Calculated properties

Within r2SCAN, Cu4S3Tl (P4/mmm) is found to have a λ_dip (reflectance) of 680 nm and a dip reflectance of 22 %.